Within r²SCAN+rVV10, non-crystalline SiCaOx (Si:Ca = 75:25) (remark: a learned potential made the glass; this method failed its lab check; its conductivities tend to be low) is found to have an Allen–Feldman thermal conductivity κAF at 300 K of 0.836 W/(m K) and a thermal diffusivity (300 K) of 0.447 mm²/s.

non-crystalline Ge–Te–Se (35 at.% Ge, 27 at.% Te and 38 at.% Se) was studied in r²SCAN+rVV10 (remark: a learned potential made the glass; this method failed its lab check; its conductivities tend to be low), where its Allen–Feldman thermal conductivity κAF at 300 K equals 0.139 W/(m K) and its thermal diffusivity (300 K) equals 0.111 mm²/s.

non-crystalline Si-Al-O-N (cation ratio Si:Al = 70:30, N/(N+O) = 0.67) was studied in r²SCAN+rVV10 (remark: a learned potential made the glass; this method failed its lab check; its conductivities tend to be low), where its Allen–Feldman thermal conductivity κAF at 300 K equals 1.33 W/(m K) and its thermal diffusivity (300 K) equals 0.631 mm²/s.

Within r²SCAN+rVV10, amorphous Si38H29C21N12 at 2.510 g/cm³ (remark: a learned potential made the glass; this method failed its lab check; its conductivities tend to be low) is found to have an Allen–Feldman thermal conductivity κAF at 300 K of 1.02 W/(m K) and a thermal diffusivity (300 K) of 0.497 mm²/s.

amorphous Si79N14H7 at 2.344 g/cm³ was studied in r²SCAN+rVV10 (remark: a learned potential made the glass; this method failed its lab check; its conductivities tend to be low), where its Allen–Feldman thermal conductivity κAF at 300 K equals 0.715 W/(m K) and its thermal diffusivity (300 K) equals 0.409 mm²/s.

amorphous C46Si46H8 at 2.660 g/cm³ was studied in r²SCAN+rVV10 (remark: a learned potential made the glass; this method failed its lab check; its conductivities tend to be low), where its Allen–Feldman thermal conductivity κAF at 300 K equals 1.33 W/(m K) and its thermal diffusivity (300 K) equals 0.646 mm²/s.

Within r²SCAN+rVV10, non-crystalline HfAlSiOx (Hf:Al:Si = 50:28:22) (remark: a learned potential made the glass; this method failed its lab check; its conductivities tend to be low) is found to have an Allen–Feldman thermal conductivity κAF at 300 K of 0.738 W/(m K) and a thermal diffusivity (300 K) of 0.315 mm²/s.

Within r²SCAN+rVV10, non-crystalline Hf-Al-O-N (cation ratio Hf:Al = 51:49, N/(N+O) = 0.12) (remark: a learned potential made the glass; this method failed its lab check; its conductivities tend to be low) is found to have an Allen–Feldman thermal conductivity κAF at 300 K of 0.899 W/(m K) and a thermal diffusivity (300 K) of 0.352 mm²/s.